DFT results

When the reaction O-SiMe3* + ZrCl4 → O-ZrCl3* + SiMe3Cl (inhibitor's displacement; following O-H* + SiMe3(NMe2) → O-SiMe3* + HNMe2; the grafted Si is bonded to one O of the surface) on α-cristobalite SiO2(101) with single silanols (one OH per surface Si) at 4.9 per nm² (in-plane supercell area 1.63 nm²) is calculated with HSE06-D3(BJ)//r2SCAN+rVV10 (remark: not checked against measurements; a higher saddle may lie on the way), the activation barrier (from the adsorbed state) is 1.91 eV, the transition-state energy (relative to the separated reactants) is 0.74 eV, the reverse barrier (from the adsorbed products) is 1.60 eV and the overall barrier (largest rise from any state to a later one, desorption included) is 1.91 eV.